Task: estimate the r²SCAN+rVV10 result for the Cd2Be3Se5(30-1) surface [#5].
Answer: ionization potential 6.13 eV

Q: What does r2SCAN meta-GGA give for the (0001) surface of InAl11O17 [P63/mmc]?
A: The ionization potential is 5.87 eV.

Q: What does r2SCAN meta-GGA give for the Dy12Ti2Si10O41(310) surface [#12] (remark: 4f levels left out)?
A: The ionization potential is 5.73 eV.

Task: estimate the r2SCAN meta-GGA result for the Ca2LaYGa2O8(010) surface [#26].
Answer: ionization potential 4.57 eV

Task: estimate the r²SCAN+rVV10 result for the (010) surface of Cu2BeSiTe4 [Pmn21].
Answer: ionization potential 4.47 eV

Task: estimate the r2SCAN meta-GGA result for the GeAs(100) surface [#12].
Answer: ionization potential 5.47 eV

Q: What does r²SCAN+U+rVV10 give for the CuV2O6(010) surface [#2]?
A: The ionization potential is 8.10 eV.

Task: estimate the r2SCAN meta-GGA result for the (010) surface of Ba5SrIn4O12 [Cmmm].
Answer: ionization potential 4.28 eV

Q: What does r²SCAN+U give for the Cu(NO3)2(001) surface [#88]?
A: The ionization potential is 7.72 eV.

Task: estimate the r²SCAN+rVV10 result for the GaAl3Sb4(010) surface [#31].
Answer: ionization potential 4.97 eV

Task: estimate the r2SCAN meta-GGA result for the (001) surface of NaLiO [Pnma].
Answer: ionization potential 2.96 eV

Q: What does r2SCAN meta-GGA give for the Li2NH(011) surface [#62]?
A: The ionization potential is 3.14 eV.